[GGA-PBEsol] tetragonal Zr₂In in I4/mmm, #139: average volume per atom = 22 Å^3/atom
[HSE] MgZnCd5Te7 in Cm, at 2 GPa: unit cell dimension a = 32.30 Å, lattice constant b = 4.519 Å, c-axis lattice parameter = 6.385 Å, D_calc = 5.615 g/cm³, mean nearest-neighbour distance = 2.737 Å, min. Cd–1NN distance = 2.792 Å